Calculated properties

Formula; Symmetry; Case; Method; Net magnetic moment [μB per atom]
Co3FeGe; Cmcm; (001) face, 4.0-Å-thick slab; r2SCAN+rVV10; 1.67